RuCuAl4 (I422)
functional: PET-OMat-S (machine-learned potential)
volume per atom: 15.7 Å³/atom

HfZrO4 (P21), (001) surface, 15.8 Å film
functional: PET-OMat-S+D3(BJ) (machine-learned potential)
surface energy per unit area: 2.47 J m-2

cesium dichloroiodide (CsICl$_2$) (No. 166)
functional: HSE06@PBE
calculated widest DOS gap near the Fermi level E$_F$: 3.178 eV
calculated electronic gap between occupied and empty levels: 3.178 eV

ZrHfS$_3$Se (No. 156), P$_\text{Se}$ defect, 1 out of 4
functional: LDA
remark: doubtful
total spin moment m$_s$ of the cell: 0.003 μ_B
largest atomic spin magnetic moment: 0.001 μ_B

GaIn$_4$P$_3$As$_2$ (No. 8), neutral P$_\text{In}$ defect (site 1 of 4), calculated in a cell of 30 atoms
functional: r²SCAN
remark: doubtful
total spin moment m$_s$ of the cell: 0.124 μ_B
largest atomic spin magnetic moment: 0.021 μ_B

TaP (P-6m2), (11-20) surface, 13.1 Å film
functional: RPBE
remark: doubtful: it includes the strain energy of another functional's geometry
surface energy per unit area: 2.43 J m-2

Cs3P2BrCl8 (C2/m)
functional: PBEsol
calculated E$_{gap}$: 1.89 eV

L10 GaMn (No. 123)
functional: PBE
magnetization M: 1.25 μB/atom

CoIrGeSi (No. 4), (001) slab, 9.6 Å slab
functional: PBE
N(E) within ~0.2 eV of E$_F$: 0.757 states/eV per atom

ZnCd$_2$Te$_3$ (No. 156), (11-20) slab, 6.9 Å slab
functional: HSE06@PBE
calculated lowest direct bandgap: 2.199 eV

Hg$_2$AsI (No. 160)
functional: PET-OMAD-S (machine-learned potential)
remark: without LO-TO splitting
highest-frequency Γ mode without LO–TO splitting: 198 1/cm

NbWSe4 (P-6m2), V substituting for W, 1 in 4
functional: PBE+D3(BJ)
energy of substitution: -0.22 eV